First-principles data

Task: estimate the rev-vdW-DF2 result for solid Ti(C7H7)(C5H5) (C7H7 has SMILES C1=CC=C[CH-]C=C1) (molecular crystal, space group Pnma, 4 formula units per primitive cell, hypothetical packing copied from the Zr analogue).
Answer: mean Ti-C bond length 2.260 Å, shortest C···H contact between neighbouring molecules 2.53 Å, minimum intermolecular H–H distance 2.27 Å and minimum intermolecular C–C distance 3.55 Å